Calculated properties

## reduced-density amorphous InGaZnO4 (ρ = 4.75 g cm⁻³), O atom (neighbours Ga at 1.81 Å (which has 4 O), Zn at 1.98 Å (4 O), In at 2.14 Å (5 O); 3.23 Å from the defect) at an O vacancy holding one H (charge -1; as H on metal; the missing O was bonded to 2 In and 1 Ga; nearest metals Ga at 1.6 Å, In at 2.3 Å, Ga at 3.3 Å, In at 3.6 Å and In at 3.7 Å)
HSE06 ΔSCF on r2SCAN geometries results
remark: not checked against measurements; a learned potential made the glass; metals trap two of the electrons, and in HSE06 such forms are almost never as stable as charge +1; without the cell's charged background, about 0.2 eV higher per unit of positive charge
O 1s core-level shift (CLS) from the mean O binding energy in the pristine film: -0.52 eV